r2SCAN predicts that Sr2AlGeP in P2_1/m (in the Ca2AlGeP lattice) has an average distance from each atom to its closest neighbor of 2.618 Å and a mean radius of the first coordination shell around the strontium site of 3.101 Å.
M05-2X predicts that wurtzite-stannite Cu2CdSiS4 (under uniaxial strain of +0.75% in the [010] direction) has a calculated band gap E_g of 5.05 eV. When unstrained Cu2CdSiS4 (wurtz-stannite, Pmn21) is measured, the band gap is 2.45 eV (300 K, indirect).